Calculated properties

At the rev-vdW-DF2 level, F<sub>2</sub> on Ru(0001) with every fcc hollow filled by H (coverage 0.99 per nm², reacted: split into HF (with H from the surface, unbound) and F (on Ru), 1 F-F bond opened) shows a shortest F-H bond length between adsorbate and surface of 0.95 Å.